crystal & theory & remark & result \\
\hline
P4/mmm TaRu(110) on Cmc21 Mg2PN3(100) & r2SCAN+rVV10 with HSE06 band edges & this method failed a lab check: a barrier's change between two metals on one substrate & electron injection barrier 2.60 eV; hole injection barrier 2.55 eV \\
Bi(0001)/Li2CO3(001) (zabuyelite structure) interface & r2SCAN+rVV10 with HSE06 band edges & - & electron injection barrier 3.43 eV \\
β-W(111)/enargite Cu3AsS4(010) Schottky contact & r2SCAN+rVV10 with HSE06 band edges & this method failed a lab check: a barrier's change between two metals on one substrate & electron injection barrier 0.454 eV; hole injection barrier 0.516 eV \\
cubic TiN(100)/tetragonal SnF4(001) Schottky contact & r2SCAN+rVV10 with HSE06 band edges & this method failed a lab check: a barrier's change between two metals on one substrate & electron injection barrier -0.0455 eV; hole injection barrier 5.59 eV \\
body-centered tetragonal In(101)/rhombohedral La4Ti3O12(0001) Schottky contact & r2SCAN+rVV10 with HSE06 band edges & this method failed a lab check: a barrier's change between two metals on one substrate & electron injection barrier 0.573 eV; hole injection barrier 3.92 eV \\
fcc Pt(111)/orthorhombic Ca2Si(001) Schottky contact & r2SCAN+rVV10 with HSE06 band edges & this method failed a lab check: a barrier's change between two metals on one substrate & electron injection barrier 0.611 eV; hole injection barrier 0.0658 eV \\
Fdd2 Y3Ge5(011) on Fd-3m C(100) & r2SCAN+rVV10 with HSE06 band edges & this method failed a lab check: a barrier's change between two metals on one substrate & electron injection barrier 4.47 eV; hole injection barrier 0.831 eV \\
CsCl-type YbPd(110)/cubic Ge(110) Schottky contact & r2SCAN+rVV10 with HSE06 band edges & this method failed a lab check: a barrier's change between two metals on one substrate & electron injection barrier 0.702 eV; hole injection barrier -0.0311 eV \\